PET-OMat-S (machine-learned potential) gives Mg<sub>4</sub>SSe<sub>2</sub>Te (P-4m2) (+1.6% uniaxial strain parallel to [110]) an energy relative to the unstrained cell of 0.691 meV/atom and a uniaxial stress, positive in tension of 0.470 GPa.